DFT results

With PW6B95-D3(BJ)//ωB97X-D3(BJ), we obtain for the homogeneous gas-phase ligand metathesis HfF4 + SiH3N(CH3)2 → Hf(N(CH3)2)F3 + SiH3F (remark: not checked against measurements) a reaction enthalpy ΔHr (298 K) of 21.6 kJ/mol. Calculations on the gas-phase reaction MoO2Br2 + Si(OH)3(Si(OH)3) → Mo(OSi(OH)3)2Br2 (second reactant: a molecular model of an oxygen vacancy, which is an Si-Si bond; surface modeled: silica) with r2SCAN-D4//ωB97X-D3(BJ) (remark: not checked against measurements; the new group bends back onto the metal, which a surface may not allow) yield a reaction enthalpy ΔHr (298 K) of -263.0 kJ/mol.